Simulation summary

* Ga2ScAl3N4P2 (space group No. 8): HSE06 unit cell dimension a 17.69 Å, unit cell dimension b 3.460 Å, c 5.619 Å, density 3.702 g/cm3, average nearest-neighbor distance 2.002 Å, interaxial angle β in the conventional cell 91.02 °